When As1 Ba1 Co2 Ga1 (Cmme) (NM calculation) is calculated with DFT-PBEsol, the cell volume per atom is 19.1 Å³ per atom. When Cl6 Pt1 Ra1 (R-3m) ((0001) in-plane biaxial strain of +1.5%) is calculated with DFT-HSE06, the calculated bandgap energy is 3.09 eV. When Ge4 S7 Sb2 (R-3m) is calculated with rev-vdW-DF2, the CBM effective mass is 0.22 mₑ. We ran DFT (LDA) on Bi2 Sn1 Zr3 (Cmcm) and found that its electronic density of states near the Fermi level (within about 0.4 eV) is 0.856 states/eV per atom.